{"formula": "hafnon (HfSiO4)", "case": "Al on the Si site complexed with Ti on the Hf site, charge 0, spin 1/2, about Cs symmetry, nucleus: O with 1 Al at 1.83 Å, 1 Ti at 2.12 Å and 1 Hf at 2.41 Å, with the most spin", "xc": "r2SCAN on HSE06 geometries", "CQ(¹⁷O) [MHz]": -12.0, "site spin magnetisation (Voronoi-cell integration) [electrons]": 0.749}
{"formula": "alpha-Al2O3", "sg": "R-3c", "case": "Hf on Al's site next to N on O's site, charge +1, spin 1/2, about C1 symmetry, nucleus: O with 3 Al at 1.85 to 2.02 Å and 1 Hf at 1.97 Å, 4.06 Å from the atom with the most spin", "xc": "r2SCAN on HSE06 geometries", "CQ(¹⁷O) [MHz]": 2.10, "site spin magnetisation (Voronoi-cell integration) [electrons]": 0.019}
{"formula": "alpha-quartz SiO2", "case": "Ge on the Si site complexed with the Na interstitial, charge 0, spin 1/2, about C1 symmetry, nucleus: O with 1 Si at 1.60 Å, 1 Ge at 1.85 Å and 1 Na at 2.19 Å, 1.85 Å from the atom with the most spin", "xc": "r2SCAN on HSE06 geometries", "remark": "this charge is never the stable one", "CQ(¹⁷O) [MHz]": -5.85, "site spin magnetisation (Voronoi-cell integration) [electrons]": 0.030}
{"formula": "bixbyite In2O3", "sg": "Ia-3, cubic", "case": "Tc on the In site, charge +3, spin 1/2, on the In site with 6 O at a mean 2.19 Å, about C2 symmetry, nucleus: O with 1 Tc at 1.78 Å and 1 In at 2.40 Å, 1.78 Å from the atom with the most spin, mean of 2 alike", "xc": "HSE06 hybrid DFT", "remark": "the sign means little, as η is near 1", "CQ(¹⁷O) [MHz]": -3.46, "asymmetry parameter η": 0.91}
{"formula": "m-HfO2", "case": "Si on the Hf site complexed with Ti on the Hf site, charge -1, spin 1/2, about C1 symmetry, nucleus: O with 1 Ti at 2.12 Å and 3 Hf at 2.13 to 2.21 Å, 2.12 Å from the atom with the most spin", "xc": "r2SCAN on HSE06 geometries", "CQ(¹⁷O) [MHz]": -0.80, "site spin magnetisation (Voronoi-cell integration) [electrons]": 0.017}
{"formula": "B1 MgO", "case": "B on the Mg site complexed with Na on the Mg site, charge -1, spin 1/2, about Cs symmetry, nucleus: O with 6 Mg at 2.05 to 2.12 Å, 4.2 Å from the atom with the most spin, mean of 2 alike", "xc": "r2SCAN on HSE06 geometries", "CQ(¹⁷O) [MHz]": -0.26, "site spin magnetisation (Voronoi-cell integration) [electrons]": 0.003}
{"formula": "monoclinic ZrO2", "case": "Ga on the Zr site complexed with Ga on the Zr site, charge -1, spin 1/2, about C1 symmetry, nucleus: O with 1 Ga at 1.98 Å and 1 Zr at 2.20 Å, with the most spin", "xc": "r2SCAN on HSE06 geometries", "remark": "this charge is never the stable one", "CQ(¹⁷O) [MHz]": -12.3, "site spin magnetisation (Voronoi-cell integration) [electrons]": 0.748}
{"formula": "beta-Ga2O3", "sg": "C2/m", "case": "Fe on Ga's site next to In on Ga's site, charge 0, spin 5/2, on the Ga site with 6 O at a mean 2.00 Å and the Ga site with 6 O at a mean 2.00 Å, about C1 symmetry, nucleus: O with 2 Ga at 1.84 Å and 1 Fe at 1.97 Å, 1.97 Å from the atom with the most spin", "xc": "r2SCAN on HSE06 geometries", "CQ(¹⁷O) [MHz]": 5.75, "site spin magnetisation (Voronoi-cell integration) [electrons]": 0.120}
{"formula": "rutile SnO2", "sg": "P42/mnm", "case": "vanadium (V, which isn't a vacancy) on Sn's site, charge 0, spin 1/2, about D2h symmetry, nucleus: O with 1 V at 1.95 Å and 2 Sn at 2.10 Å, 1.95 Å from the atom with the most spin, mean of 2 alike", "xc": "r2SCAN on HSE06 geometries", "CQ(¹⁷O) [MHz]": 4.98, "site spin magnetisation (Voronoi-cell integration) [electrons]": -0.024}
{"formula": "rutile TiO2", "sg": "P42/mnm, tetragonal", "case": "Ir on the Ti site, charge 0, spin 1/2, about C2h symmetry, nucleus: O with 1 Ir at 1.96 Å and 2 Ti at 1.97 to 1.98 Å, 1.96 Å from the atom with the most spin, mean of 2 alike", "xc": "r2SCAN on HSE06 geometries", "CQ(¹⁷O) [MHz]": -4.22, "site spin magnetisation (Voronoi-cell integration) [electrons]": 0.082}
{"formula": "cubic Y2O3", "case": "Al on the Y site complexed with the H interstitial, charge +2, spin 1/2, on the Y site with 6 O at a mean 2.28 Å, about C1 symmetry, nucleus: O with 4 Y at 2.23 to 2.38 Å, 2.75 Å from the atom with the most spin", "xc": "r2SCAN on HSE06 geometries", "remark": "the sign means little, as η is near 1", "CQ(¹⁷O) [MHz]": -1.59}
{"formula": "InGaZnO4", "sg": "P2/m", "case": "N on O's site next to N on O's site, Ga and Zn ordered in rows, charge -1, spin 1/2, on the O site with 2 Ga and 2 Zn at a mean 2.03 Å and the O site with 2 Ga and 2 Zn at a mean 2.03 Å, about C1 symmetry, nucleus: O with 2 Ga at 1.87 to 2.19 Å and 2 Zn at 1.97 Å, 2.77 Å from the atom with the most spin", "xc": "HSE06 hybrid DFT", "remark": "the sign means little, as η is near 1", "CQ(¹⁷O) [MHz]": -2.79, "asymmetry parameter η": 0.97}
{"formula": "wurtzite ZnO", "case": "Ag on the Zn site complexed with a missing Zn atom, charge +1, spin 1, about C1 symmetry, nucleus: O with 3 Zn at 2.02 to 2.03 Å, 3.65 Å from the atom with the most spin", "xc": "r2SCAN on HSE06 geometries", "remark": "the ground state is unsure", "CQ(¹⁷O) [MHz]": -5.83, "site spin magnetisation (Voronoi-cell integration) [electrons]": 0.521}
{"formula": "rutile GeO2", "sg": "P42/mnm, tetragonal", "case": "Ga on the Ge site complexed with Si on the Ge site, charge +1, spin 1, about Cs symmetry, nucleus: O with 1 Si at 1.83 Å and 2 Ge at 1.92 Å, 4.86 Å from the atom with the most spin, mean of 2 alike", "xc": "r2SCAN on HSE06 geometries", "CQ(¹⁷O) [MHz]": 6.37, "site spin magnetisation (Voronoi-cell integration) [electrons]": 0.081}
{"formula": "ordered Hf0.5Zr0.5O2", "sg": "Pc, monoclinic", "case": "Al on the Zr site complexed with W on the Hf site, polar orthorhombic phase, Hf and Zr in alternate (001) planes, charge -1, spin 1, about C1 symmetry, nucleus: O with 1 W at 2.03 Å, 1 Hf at 2.12 Å and 1 Zr at 2.16 Å, 2.03 Å from the atom with the most spin", "xc": "r2SCAN on HSE06 geometries", "CQ(¹⁷O) [MHz]": 2.62, "site spin magnetisation (Voronoi-cell integration) [electrons]": 0.079}